DFT results

compound & space group & system & method & remark & result \\
\hline
Al$_{3}$MnNi$_{2}$Y$_{3}$ & P$\bar{6}$2m, hexagonal & - & LDA & - & density of states within about 0.2 eV of the Fermi level 0.848 states/eV per atom; spin polarisation near the Fermi level 0.32 %; largest spin moment on one atom 2.267 μB \\
bismuth selenoiodide & P2$_{1}$/m, monoclinic & +1% (100) biaxial strain, out-of-plane dimension fixed & r²SCAN+D3(BJ) & - & electron effective mass 0.26 m_e \\
HfIn$_{2}$Br$_{2}$I$_{4}$ & C2/m, monoclinic & - & HSE12s & - & calculated band gap 2.73 eV \\
Pu$_{4}$SeS$_{3}$ & Pm$\bar{3}$m, cubic & biaxial ε$_{∥}$ = +1.6%, (001) plane & r²SCAN & - & magnetic moment 2.86 μB/atom \\
Al$_{2}$Nb$_{5}$W & P$\bar{4}$m2, tetragonal & cell parameters taken from WMo$_{5}$Al$_{2}$ & BEEF-vdW & - & density of states within about 0.2 eV of the Fermi level 1.186 states/eV per atom \\
CoRuSc$_{4}$ & I422, tetragonal & at p = 4 GPa & HSEsol & - & bulk modulus 117 GPa \\
Pd$_{6}$Fe$_{2}$V & Fmmm, orthorhombic & uniaxial strain ∥ [001]: -3% & r²SCAN & doubtful & density of states within about 0.2 eV of the Fermi level 0.674 states/eV per atom; spin polarisation near the Fermi level -52.05 %; largest spin moment on one atom 3.343 μB; energy relative to the unstrained cell 4.476 meV/atom; uniaxial stress, positive in tension -2.972 GPa \\
RhPt2Cu4Ni & I4/mmm & -1% biaxial strain in the (001) plane & r²SCAN & - & strain normal to the (001) plane 1.570 % \\